Simulation summary

luzonite (Cu₃AsS₄), Ga-for-Cu substitution (site 1 of 2), 1 out of 12 | vdW-DF2 (remark: doubtful: it includes the strain energy of another functional's geometry) | substitution energy: -1.2 eV
C54 TiSi₂ (space group No. 70), Mg-for-Si substitution, 1 out of 24 | r2SCAN | substitution energy: 1.6 eV
Pd₇ZnAs₂Te₂ (space group No. 139), Bi-for-As substitution, 1 out of 4 | r2SCAN | substitution energy: 0.6 eV
TiWMo₂Co₁₂ (space group No. 187), Re-for-Mo substitution, 1 out of 6 | r2SCAN | substitution energy: 0.1 eV
In₇P₆Sb (space group No. 8), Pb-for-In substitution (site 5 of 7), 1 out of 21 | mBEEF (remark: doubtful: it includes the strain energy of another functional's geometry) | substitution energy: 1.3 eV
ordered K₂Mg₀.₅Cd₀.₅Sn (space group No. 187), Rb-for-K substitution (next to 4 K, 3 Mg and 4 Sn), 1 out of 16 | MS1 (remark: doubtful: it includes the strain energy of another functional's geometry) | substitution energy: 0.1 eV
SnMoO₄ (space group No. 109), W-for-Mo substitution, 1 out of 4 | r2SCAN+D3(BJ) (remark: not the ground state; doubtful: it includes the strain energy of another functional's geometry) | substitution energy: 0.0 eV
Ca2BeN2 (space group I4/mmm), O substituting for N, 1 in 10 | r2SCAN | substitution energy: -2.4 eV
Fe₆CoNi₅ (space group No. 123), Ir-for-Co substitution, 1 out of 4 | PET-OMat-S (machine-learned potential) | substitution energy: -0.1 eV
SrYCuSe3 (space group Cmcm), Pb substituting for Cu, 1 in 6 | PBEsol | substitution energy: 2.8 eV
β-ZnP2 (space group P21/c), Bi substituting for Zn (site 1 of 2), 1 in 16 | r2SCAN | substitution energy: 3.8 eV
Cd₃AsI₃ (space group No. 6), Sn-for-As substitution, 1 out of 4 | PET-OMat-S (machine-learned potential) | substitution energy: 1.2 eV
TaWV₂C₄ (space group No. 10), Cr-for-W substitution, 1 out of 4 | PET-OMat-S (machine-learned potential) | substitution energy: 0.0 eV
Ba2LaRuO6 (space group P-1), Lu substituting for Ba, 1 in 6 | MACE-MPA-0+D3(BJ) (machine-learned potential) (remark: not the ground state) | substitution energy: -0.8 eV
Cu2Al5 (space group R-3m), Ga substituting for Al (next to 12 Al), 1 in 35 | LDA (remark: doubtful: it includes the strain energy of another functional's geometry) | substitution energy: 0.1 eV
CaPd₁₂Sn₃ (space group No. 123), Sb-for-Sn substitution (site 2 of 2), 1 out of 6 | PBEsol | substitution energy: 0.3 eV
La₃Pd₂Si₂N₃ (space group No. 139), Al-for-Si substitution, 1 out of 10 | r2SCAN | substitution energy: 0.2 eV
Sr₂NiGe (space group No. 160), Zn-for-Ge substitution, 1 out of 7 | BLYP (remark: doubtful: it includes the strain energy of another functional's geometry) | substitution energy: 0.8 eV
Sn3GeSi10 (space group Cm), Bi substituting for Si (site 9 of 10), 1 in 50 | r2SCAN | substitution energy: 1.4 eV
Nb₆Zn₇ (space group No. 166), W-for-Nb substitution (15-fold site), 1 out of 24 | PBEsol | substitution energy: 0.6 eV
BaNiGe (space group No. 62), In-for-Ge substitution, 1 out of 8 | vdW-DF2 (remark: doubtful: it includes the strain energy of another functional's geometry) | substitution energy: 0.8 eV
In₂Ga₅P₆As (space group No. 1), Pb-for-In substitution (next to 2 As and 2 P), 1 out of 4 | HSE06 | substitution energy: 2.0 eV
stannite Cu₂HgSnSe₄ (space group No. 121), Cd-for-Cu substitution, 1 out of 8 | LDA (remark: doubtful: it includes the strain energy of another functional's geometry) | substitution energy: 0.0 eV
PtSSe, Te-for-Se substitution (site 2 of 3) in a sheet, 1 out of 9 | r2SCAN+D3(BJ) (remark: doubtful: it includes the strain energy of another functional's geometry) | substitution energy: 0.2 eV
HfZrTiPdNi₃As₄ (space group No. 1), Si-for-As substitution (5-fold site), 1 out of 12 | r2SCAN | substitution energy: 0.6 eV
Ni₃InSnSe₂ (space group No. 166), Te-for-Se substitution, 1 out of 8 | optPBE-vdW | substitution energy: 0.7 eV
Au₂ZnAt₄ (space group No. 111), Pt-for-Au substitution, 1 out of 8 | PBEsol | substitution energy: 1.2 eV
CaBi2SnO6 (space group R3), Ti substituting for Sn, 1 in 4 | PBEsol | substitution energy: -4.2 eV
CsLiHgSe2 (space group I-4m2), Zn substituting for Li, 1 in 5 | SOGGA | substitution energy: 2.0 eV
Cu₂ZnAlSe₄ (space group No. 121), Ge-for-Al substitution, 1 out of 4 | PET-MAD-S 1.6 (machine-learned potential) | substitution energy: 1.5 eV
Ca₂SnO₄ (space group No. 55), Zr-for-Sn substitution, 1 out of 4 | MACE-MPA-0 (machine-learned potential) | substitution energy: -4.6 eV
Na₂GeS₃ (space group No. 14), Te-for-S substitution (5-fold site), 1 out of 12 | PBEsol | substitution energy: 0.9 eV